Q: What does HSE06 on r2SCAN geometries give for an In atom (bonded to 5 O at 2.10 to 2.16 Å) in amorphous InGaZnO_x (In/Ga/Zn molar ratio 4/2/3) (non-defective cell, melt-quench realization 6) (remark: such values missed their lab check, which had only other elements; a learned potential made the glass; the sign means little, as η is near 1)?
A: The nuclear quadrupole interaction constant C_Q(¹¹⁵In) is -122 MHz.

Q: What does r²SCAN give for an In atom (bonded to 5 O; to 6 O without the defect; 3.33 Å from the defect) at an O vacancy holding one H (charge +1; as H on metal; the missing O was bonded to 2 In and 1 Zn; nearest metals In at 1.9 Å, In at 2.0 Å, In at 3.2 Å, Zn at 3.4 Å and In at 3.4 Å) in low-density a-InGaZnO₄ (ρ = 5.53 g/cm³) (remark: such values missed their lab check, which had only other elements; a learned potential made the glass; includes a lasting rearrangement of the glass)?
A: The nuclear quadrupole interaction constant C_Q(¹¹⁵In) is -108 MHz and the quadrupole asymmetry parameter η is 0.76.

Task: estimate the HSE06 on r2SCAN geometries result for an In atom (bonded to 5 O at 2.07 to 2.30 Å) in amorphous InZnO_x (In/Zn = 5/1) (non-defective cell, melt-quench realization 2) (remark: such values missed their lab check, which had only other elements; a learned potential made the glass).
Answer: nuclear quadrupole interaction constant C_Q(¹¹⁵In) -232 MHz

Task: estimate the HSE06 on r2SCAN geometries result for an In atom (bonded to 6 O; 2.87 Å from the defect) at interstitial H (charge +1; as a hydroxyl; nearest metals In at 2.6 Å, In at 2.6 Å, In at 2.8 Å, In at 2.9 Å and In at 3.1 Å) in amorphous InGaZnO_x (In/Ga/Zn molar ratio 3/1/1) (remark: such values missed their lab check, which had only other elements; a learned potential made the glass).
Answer: nuclear quadrupole interaction constant C_Q(¹¹⁵In) -300 MHz

Task: estimate the r²SCAN result for an In atom (with a share of the trapped electrons; neighbours O at 2.17, 2.18 and 2.44 Å; H at 2.10 Å; nearest metal In at 3.03 Å; 1.89 Å from the defect) at an O vacancy holding one H (charge -1; as H on metal; the missing O was bonded to 2 In and 1 Ga; nearest metals In at 1.9 Å, Ga at 2.1 Å, In at 2.3 Å, Zn at 2.7 Å and Zn at 3.2 Å) in amorphous InGaZnO_x (In/Ga/Zn molar ratio 2/1/1) (remark: such values missed their lab check, which had only other elements; a learned potential made the glass; it may ionize in a larger cell; metals trap two of the electrons, and in HSE06 such forms are almost never as stable as charge +1; the sign means little, as η is near 1).
Answer: nuclear quadrupole interaction constant C_Q(¹¹⁵In) 253 MHz and quadrupole asymmetry parameter η 0.97

Q: What does LAK on r2SCAN geometries give for an In atom (bonded to 5 O and 1 H; to 6 O without the defect; 2.06 Å from the defect) at an O vacancy holding one H (charge +1; as H on metal; the missing O was bonded to 2 In and 1 Zn; nearest metals In at 2.1 Å, In at 2.1 Å, Zn at 2.2 Å, In at 3.2 Å and Zn at 3.2 Å) in amorphous InGaZnO_x (In/Ga/Zn molar ratio 5/1/3) (remark: such values missed their lab check, which had only other elements; a learned potential made the glass)?
A: The nuclear quadrupole interaction constant C_Q(¹¹⁵In) is -135 MHz.

Task: estimate the HSE06 on r2SCAN geometries result for an In atom (bonded to 5 O at 2.08 to 2.22 Å) in amorphous InGaZnO_x (In/Ga/Zn molar ratio 2/1/2) (non-defective cell, melt-quench realization 1) (remark: such values missed their lab check, which had only other elements; a learned potential made the glass).
Answer: nuclear quadrupole interaction constant C_Q(¹¹⁵In) 371 MHz

Q: What does HSE06 on r2SCAN geometries give for an In atom (bonded to 5 O; to 6 O without the defect; 3.99 Å from the defect) at an O vacancy holding one H (charge +1; as H on metal; the missing O was bonded to 1 In and 2 Ga; nearest metals Ga at 1.7 Å, In at 2.2 Å, Ga at 2.4 Å, Ga at 2.7 Å and Ga at 3.5 Å) in amorphous InGaO_x (In/Ga = 3/1) (remark: such values missed their lab check, which had only other elements; a learned potential made the glass)?
A: The nuclear quadrupole interaction constant C_Q(¹¹⁵In) is 213 MHz.

Task: estimate the LAK on r2SCAN geometries result for an In atom (bonded to 5 O at 2.07 to 2.28 Å) in amorphous InGaZnO_x (In/Ga/Zn molar ratio 3/1/2) (non-defective cell, melt-quench realization 3) (remark: such values missed their lab check, which had only other elements; a learned potential made the glass).
Answer: nuclear quadrupole interaction constant C_Q(¹¹⁵In) -152 MHz

Q: What does HSE06 on r2SCAN geometries give for an In atom (bonded to 6 O at 2.13 to 2.26 Å) in amorphous InZnO_x (In/Zn = 1/1) (non-defective cell, melt-quench realization 2) (remark: such values missed their lab check, which had only other elements; a learned potential made the glass)?
A: The nuclear quadrupole interaction constant C_Q(¹¹⁵In) is -158 MHz.

Task: estimate the LAK on r2SCAN geometries result for an In atom (bonded to 4 O; 3.86 Å from the defect) at an O vacancy (charge 0; the missing O was bonded to 1 In, 1 Ga and 1 Zn; nearest metals Ga at 1.5 Å, Zn at 1.7 Å, In at 2.4 Å, Zn at 3.2 Å and In at 3.7 Å) in amorphous InGaZnO_x (In/Ga/Zn molar ratio 5/1/6) (remark: such values missed their lab check, which had only other elements; a learned potential made the glass).
Answer: nuclear quadrupole interaction constant C_Q(¹¹⁵In) 286 MHz

Task: estimate the LAK on r2SCAN geometries result for an In atom (bonded to 6 O; 2.87 Å from the defect) at interstitial H (charge +1; as a hydroxyl; nearest metals In at 2.9 Å, In at 2.9 Å, In at 2.9 Å, In at 3.1 Å and In at 3.1 Å) in glassy In₂O₃ (remark: such values missed their lab check, which had only other elements; a learned potential made the glass).
Answer: nuclear quadrupole interaction constant C_Q(¹¹⁵In) 230 MHz